Computed values

When aqueous [NbOF4(H2O)]⁻ (distorted octahedral, singlet) is calculated with B3LYP-D4/C-PCM with no outer waters, the bond length from Nb to F is 1.952 Å, the bond length from Nb to oxo is 1.733 Å and the bond length from Nb to water is 2.464 Å.